First-principles data

compound & space group & system & functional & distance from Ge to its nearest atom (in the bulk, charge -1) [Å] & Löwdin charge of Ge (in the bulk, charge -1) [e] \\
\hline
gallium arsenide (GaAs) & No. 216 & substitutional Ge on the As site at the As-core 30° Shockley partial, Burgers vector 1/6⟨112⟩, line along ⟨110⟩, glide plane (111), core structure: glide set, with its core atoms paired along the line, one defect per 16.0 Å of line & r2SCAN meta-GGA & 2.40 & -0.16 \\